PBEsol on HSE06 geometries predicts that the complex formed by an arsenic dopant on a nitrogen site and an iron dopant on a gallium site in α-gallium mononitride (charge +2, spin 5/2, about Cs symmetry, nucleus: Ga with 4 N at 1.95 to 1.96 Å, 5.81 Å from the atom with the most spin) (remark: a state with opposed spins is lower; not HSE06's ground state; not a gapped ground state in this method; the isotropic part lacks core polarization) has a Fermi contact term for ⁶⁹Ga of -3.77 MHz and a Ga-69 dipolar hyperfine constant A_dip (A∥ = A_iso + 2A_dip) of 0.21 MHz.
r2SCAN on HSE06 geometries gives a palladium dopant on a gallium site in beta-gallium sesquioxide (C2/m, No. 12) (charge -1, spin 1, on the Ga site with 6 O at a mean 2.00 Å, about Cs symmetry, nucleus: Ga with 6 O at 1.89 to 2.09 Å, 3.06 Å from the atom with the most spin, mean of 2 alike) (remark: the isotropic part lacks core polarization; in a test radical the isotropic part was over 25% off the all-electron value) a Fermi contact term for ⁶⁹Ga of -12.8 MHz and a Ga-69 dipolar hyperfine constant A_dip (A∥ = A_iso + 2A_dip) of -0.34 MHz.